When CeCo3B2 (space group P6/mmm, hexagonal) is calculated with vdW-DF3-opt2, the Ce spin magnetic moment m$_s$ is 0.00 μ_B and the Co spin magnetic moment m$_s$ is 0.00 μ_B.

When CePO4 (space group P21/c) is calculated with PBE0, the Ce spin magnetic moment m$_s$ is 0.95 μ_B.